KRbCa2As2 (P4mm)
functional: DD-RSH-CAM
median photon energy of the optical transitions: 4.709 eV

ZnIn2GeN4 (Fmm2)
functional: TPSSh
median photon energy of the optical transitions: 6.608 eV

Sn2Ge3STe4 (Cm)
functional: PBEsol
median photon energy of the optical transitions: 1.477 eV
orientationally averaged effective hole mass (harmonic average): 0.267 m_0

CdGeP2 chalcopyrite
functional: TPSSh
median photon energy of the optical transitions: 4.478 eV

SnSeTe (C2)
functional: evGW0@PBEsol
median photon energy of the optical transitions: 2.110 eV

MgP4 (P2_1/c)
functional: HSE06
median photon energy of the optical transitions: 5.625 eV

MgGaAlS3Se (Cm)
functional: rSCAN
median photon energy of the optical transitions: 6.812 eV

Tl2InWO3F3 (R3)
functional: r2SCANh
median photon energy of the optical transitions: 7.026 eV